Simulation summary

We ran rev-vdW-DF2 on the dissociation of adsorbed cyclo[CH(O)CHCHCHCHCH] into adsorbed C6H6 and O on the Ru(0001) surface (remark: this method missed its lab check) and found that its intrinsic activation energy of the surface step, from the adsorbed reactant is 0.45 eV.

We ran optB88-vdW//rev-vdW-DF2 on HCOOH(ads) → CHOH(ads) + O(ads) on Mo(110) at a Br precoverage of 5.3 nm⁻² (slab area 1.12 × 10⁻¹⁴ cm² per cell) (remark: the same calculation in rev-vdW-DF2 missed its lab check on clean surfaces' barriers; the layer rearranges into a higher form than its reference, and a lower one may exist; the barrier may be too high, as the path starts above the reactants' lowest state) and found that its intrinsic activation energy of the surface step, from the adsorbed reactant is 0.33 eV.